Calculated properties

- Hf2NbSi2Ge [Cmmm]: DFT-HSE06 calculated band gap 0.00 eV
- C3H6N10O3 [P1], at 8 GPa: mBEEF (remark: doubtful) electron effective mass 4.63 electron masses
- Ag2 Ba1 S2 Se1 Te1 Ti1 [No. 1]: SevenNet-l3i5 (machine-learned potential) lowest optical phonon at the zone centre (negative if imaginary) 22.85 cm⁻¹
- scandium hafnium nitride Sc3HfN4 [No. 65], -1% axial strain in the [001] direction: TM density of states within about 0.2 eV of the Fermi level 0.141 states/eV per atom
- Al2 As3 B3 Sb2 [No. 44]: SCAN+rVV10 (remark: doubtful: it includes the strain energy of another functional's geometry) formation energy 0.14 eV per atom
- TiRuRhAl [F-43m], -1.2% biaxial strain in the (110) plane: TPSS calculated band gap 0.00 eV
- vanadium silicide V5Si [No. 65], under 5 GPa: DFT-r2SCAN lattice constant a 4.039 Å, lattice constant b 12.21 Å, lattice constant c 3.102 Å, density 6.139 g/cm³, mean distance to the nearest neighbour 2.518 Å, mean distance from the V site to its 12 nearest neighbours 2.661 Å
- hafnium titanium tin sulfide Hf2Ti2SnS10 [No. 12], under 6 GPa: r²SCAN+D3(BJ) volume 18.9 Å³ per atom
- C4H3ClN2 [No. 14]: r²SCAN+D3(BJ) (remark: doubtful: it includes the strain energy of another functional's geometry) formation energy -0.03 eV per atom
- CsTiI3 [P63/mmc], +1% biaxial strain in the (10-10) plane: DFT (LDA) density of states within about 0.2 eV of the Fermi level 0.832 states/eV per atom, spin polarisation near the Fermi level 83.31 %, largest spin moment on one atom 1.179 μB
- calcium yttrium titanium phosphide CaY2TiP4 [No. 10]: DFT-r2SCAN volume 21.1 Å³ per atom
- Ge2 In2 O5 [No. 164]: SCAN0 calculated band gap 1.89 eV